NbSSe [P-3m1], atomically thin sheet, 4 layers by vdW-DF-cx → E_vac − EF 5.75 eV
C54 TiGe2 [Fddd], (100) surface, 6.2 Å film by PBEsol → E_vac − EF 4.08 eV
(110)-oriented NbP surface [I41md], 3.5 Å film by PBE → E_vac − EF 4.26 eV
NiCdSn2, (10-10) film, about 7 Å thick (on the ordered crystal's own axes), with Ga for the outermost Sn by LDA → E_vac − EF 4.28 eV
(001)-oriented TiIrSi2 surface [P21/m], 6.0 Å film by PBEsol → E_vac − EF 4.92 eV
MoGeSi [I4mm], (110) surface, 11.6 Å film by PBEsol+SOC → E_vac − EF 4.32 eV
(11-20)-oriented TiNiSi4 surface [R-3m], 3.6 Å film by PBEsol → E_vac − EF 4.33 eV
(001)-oriented FeSb2 surface [Pnnm], 6.2 Å film by PBE (remark: doubtful) → E_vac − EF 4.00 eV